Formula; Case; Theory; Remark; Enthalpy at 298 K relative to the separated reactants [kJ/mol]
intermediate of the gas-phase ligand exchange Rh(CH2CHCHCH2)Cp + AlH3 → RhH(CH2CHCHCH2) + AlH2Cp; singlet, with both the old and the new bonds; PBE0-D3(BJ)//ωB97X-D3(BJ); not checked against measurements; -89.1
pre-reaction complex for the gas-phase abstraction reaction TiBr4 + SiH3 → TiBr3 + SiH3Br; doublet; ωB97M-V//ωB97X-D3(BJ); not checked against measurements; -3.3
the reactant complex of the gas-phase silylation MoCl4 + Si2H6 → Mo(SiH3)Cl3 + SiH3Cl; triplet; ωB97M-V//ωB97X-D3(BJ); not checked against measurements; -14.1
product complex of the gas-phase abstraction MoH2Cp2 + Cl → MoHCp2 + HCl; doublet; ωB97M-V//ωB97X-D3(BJ); not checked against measurements; -186.0
reactant complex of the gas-phase ligand exchange Al(CH3CH(CH3)O)(CH3)2 + SiH3N(CH3)2 → Al(N(CH3)2)(CH3)2 + SiH3OCH(CH3)2; singlet; ωB97M-V//ωB97X-D3(BJ); not checked against measurements; -109.2
reactant complex of the gas-phase ligand exchange Pt(MeCp)(CH3)3 + BCl3 → Pt(MeCp)(CH3)2Cl + BCl2CH3; singlet; ωB97M-V//ωB97X-D3(BJ); not checked against measurements; -52.5
the reactant complex of the gas-phase oxidative addition W(CO)5 + NH3 → WH(NH2)(CO)5; singlet; r²SCAN-D4//ωB97X-D3(BJ); not checked against measurements; -136.7
pre-reaction complex of the gas-phase protolysis MoOCl4 + CH3OH → MoO(CH3O)Cl3 + HCl; singlet; r²SCAN-D4//ωB97X-D3(BJ); not checked against measurements; -62.7
product complex of the gas-phase ligand exchange MoCl4 + Al(N(CH3)2)3 → Mo(N(CH3)2)Cl3 + Al(N(CH3)2)2Cl; triplet; r²SCAN-D4//ωB97X-D3(BJ); not checked against measurements; -212.3
product complex of the gas-phase abstraction NbH3Cp2 + OH → NbH2Cp2 + H2O; doublet; PW6B95-D3(BJ)//ωB97X-D3(BJ); not checked against measurements; -255.5
the product complex of the gas-phase ligand exchange NbF5 + TiCl4 → NbClF4 + TiCl3F; singlet; r²SCAN-D4//ωB97X-D3(BJ); not checked against measurements; -44.1
the reactant complex of the gas-phase reaction MoCl5 + SiF(OH)(OSiH3)2 → Mo(OSiF(OSiH3)2)Cl4 + HCl; "doublet; second reactant: a molecular model of a silanol beside a fluoride; surface modeled: silica"; ωB97M-V//ωB97X-D3(BJ); not checked against measurements; -65.6